{"compound": "KLaO₆Sn₂", "space_group": "P4/mmm, #123", "method": "vdW-DF-cx", "remark": "doubtful", "directionally averaged hole effective mass (harmonic mean) [m₀]": 2.063}
{"compound": "La₂O₆PbZn", "space_group": "R3̄, #148", "method": "PBEsol", "remark": "doubtful", "directionally averaged hole effective mass (harmonic mean) [m₀]": 0.996}